DFT results

surface step ZrI4* + AlH2* → AlH2I* + ZrI3* at the Al-terminated (110) facet of D0_23-type ZrAl3 | rev-vdW-DF2 | r(Zr···I) of the scissile bond in the transition structure: 3.77 Å | I–Al distance in the transition state, forming bond: 2.83 Å | abs(ν_imag) at the TS, rigid slab: 30 cm-1 | q_Bader(ads) at the TS: -1.83 e | zero-point energy contribution to the forward activation barrier: -0.02 eV